[HSE06 on r²SCAN geometries] amorphous mixed oxide of indium, gallium and zinc in the atomic proportions 1:2:1, O atom (neighbours Zn at 1.91 Å (which has 4 O), Ga at 1.94 Å (4 O), Zn at 2.14 Å (5 O), In at 2.15 Å (6 O); 3.27 Å from the defect) at an O vacancy holding two H (charge +1; as H2; the missing O was bonded to 1 In, 1 Ga and 1 Zn; nearest metals Ga at 2.0 Å, Zn at 2.0 Å, In at 2.9 Å, Ga at 3.1 Å and Ga at 3.2 Å) (remark: not checked against measurements; a learned potential made the glass; this form is never the stable one in HSE06): ¹⁷O Fermi contact term = -27.0 MHz, smallest-magnitude principal value of the ¹⁷O hyperfine tensor = -19.2 MHz, ¹⁷O HFC tensor principal value of intermediate magnitude = -19.3 MHz, largest-magnitude principal component of the oxygen-17 hyperfine interaction = -42.5 MHz
[HSE06 on r²SCAN geometries] amorphous InGaZnO4, In atom (bonded to 5 O at 2.04 to 2.38 Å), defect-free, quenched sample 8 (remark: such values missed their lab check, which had only other elements; a learned potential made the glass): ¹¹⁵In C_Q = -311 MHz
[r²SCAN+rVV10] clean (110) surface of molybdenum, inhibitor layer of C6H6 (bound by C6H6 → C6H5* + ½ H2), 1.54 nm² cell, 0.7 molecules per nm²: work function = 4.34 eV
[scalar-relativistic ωB97M-V] free pair of neutral hydrogen and yttrium atoms, lowest electronic state found, head-on collision, by centre-of-mass energy (remark: not checked against measurements): distance of closest approach r_0 at E = 1000 eV = 0.1792 Å, distance of closest approach r_0 at E = 3000 eV = 0.0947 Å
[r²SCAN on HSE06 geometries] m-HfO2, oxygen–hafnium divacancy (V(O)–V(Hf)), charge -1, spin 1/2, on the O site with 3 Hf at a mean 2.08 Å, about C1 symmetry, nucleus: O with 3 Hf at 2.05 to 2.15 Å, 2.59 Å from the atom with the most spin (remark: this charge is never the stable one; in a test radical the isotropic part was over 25% off the all-electron value): a_iso(¹⁷O) = -13.7 MHz, anisotropic ¹⁷O hyperfine coupling constant b (A∥ = a + 2b) = -9.00 MHz
[r²SCAN with HSE06 band edges] ZrSiO4 (space group I4_1/amd), interstitial Na (remark: a lower state may be missing): most positive stable charge state = 1 e, minimum stable charge state = 0.00 e
[HISS] zinc-blende InP, P vacancy, net spin 1 μB at charge 0 and 0 μB at charge -1 (remark: one charge is never the lowest (negative U); from an extrapolated curve; such barriers missed their lab check, and real ones can be far lower): classical thermal barrier for hole capture from the 1D configuration-coordinate model, starting charge state -1 = 0.70 eV
[ωB97M-V//r²SCAN+rVV10] H-passivated Si0.5Ge0.5(001)-2×1, except at the reaction site, reaction SiH2Cl2(g) → SiH2Cl* + Cl* (dissociative adsorption) at the two atoms of one dimer (bare Si and bare Si), 2.46 nm² cell (remark: not checked against measurements; one random arrangement of the alloy): adsorption energy of the reactant before it reacts (negative values mean binding) = -0.51 eV, reaction energy from separated reactants to product = -2.49 eV